Calculated properties

Formula; Space group; Case; Theory; Remark; Lowest eigenvalue of the saddle-point elastic dipole tensor relative to the orientation-averaged ground state (positive for lattice expansion) [eV]; Intermediate principal value of the saddle-point elastic dipole tensor relative to the orientation-averaged ground state (positive = expansive) [eV]; Largest eigenvalue of ΔPij = Pij(saddle) − ⟨Pij(ground state)⟩ averaged over orientations (positive for lattice expansion) [eV]
C-type Y₂O₃; -; diffusion of interstitial indium, path: the lowest for long-range travel, charge +1; DFT-r2SCAN; not checked against measurements; 0.3; 5.0; 7.9
quartz-type GeO₂; -; oxygen-vacancy-assisted migration of oxygen-site sulfur, path: the lowest for long-range travel along one line, charge +2; DFT-PBEsol; "a rival form or path lies close; depends on the cell's size; not checked against measurements"; -16.7; 0.8; 5.5
zinc-blende GaP; -; phosphorus-vacancy-assisted migration of phosphorus-site selenium, path: the lowest for long-range travel, charge -2; DFT-PBEsol; "a rival form or path lies close; not checked against measurements"; -17.8; 7.9; 9.5
Ni; Fm-3m; Zr migration by the vacancy mechanism, path: the lowest for long-range travel, on Ni's site, paired with a vacancy of Ni; DFT-PBEsol; the same calculation in RPBE missed its lab check; -2.6; 2.6; 9.4
cubic Sc2O3; Ia-3; In migration by the vacancy mechanism, path: the lowest for long-range travel, on Sc's site, paired with a vacancy of Sc, charge -3; DFT-r2SCAN; "a rival form or path lies close; not checked against measurements"; -8.4; 1.7; 5.6
body-centered cubic Ta; -; tantalum-vacancy-assisted migration of tantalum-site vanadium, path: the lowest for long-range travel; RPBE; "a rival form or path lies close; the same calculation in PBEsol missed its lab check"; 1.6; 2.5; 2.5
zinc-blende AlAs; F-43m, cubic; diffusion of interstitial germanium, path: the lowest for long-range travel, charge +2; DFT-r2SCAN; not checked against measurements; -3.3; 6.9; 6.9
zinc-blende InP; F-43m, cubic; diffusion of interstitial hafnium, path: the lowest for long-range travel, charge +2; DFT-PBEsol; the same calculation in r2SCAN missed its lab check; -6.4; -1.7; 0.0
anatase TiO₂; -; diffusion of interstitial gold, path: the lowest for long-range travel, charge +3; DFT-HSE06; not checked against measurements; -5.3; 4.2; 10.9